Calculated properties

[ωB97M-V//ωB97X-D3(BJ)] gaseous NbO(OH)2, name: dihydroxooxoniobium: Nb 4d contribution to the orbital from which the electron is removed in vertical ionisation = 62 %, Nb 5s contribution to the orbital from which the electron is removed in vertical ionisation = 24 %, O 2p contribution to the orbital from which the electron is removed in vertical ionisation = 9 %, ionized-orbital character not attributable to occupied free-atom shells (vertical ionization) = 5 %, rms radius of the hole orbital for vertical ionization = 1.5 Å
[ωB97M-V//ωB97X-D3(BJ)] gaseous Nb(NtBu)(OH)2, name: (tert-butylimido)dihydroxoniobium: Nb 4d contribution to the orbital from which the electron is removed in vertical ionisation = 66 %, Nb 5s contribution to the orbital from which the electron is removed in vertical ionisation = 25 %, ionized-orbital character not attributable to occupied free-atom shells (vertical ionization) = 4 %, rms radius of the hole orbital for vertical ionization = 1.5 Å
[ωB97M-V//ωB97X-D3(BJ)] gaseous NbI2, name: niobium diiodide: Nb 4d contribution to the orbital from which the electron is removed in vertical ionisation = 55 %, Nb 5s contribution to the orbital from which the electron is removed in vertical ionisation = 34 %, I 5p contribution to the orbital from which the electron is removed in vertical ionisation = 6 %, rms radius of the hole orbital for vertical ionization = 1.6 Å
[ωB97M-V//ωB97X-D3(BJ)] gaseous NbI3, name: niobium triiodide: Nb 4d contribution to the orbital from which the electron is removed in vertical ionisation = 70 %, I 5p contribution to the orbital from which the electron is removed in vertical ionisation = 27 %, rms radius of the hole orbital for vertical ionization = 1.8 Å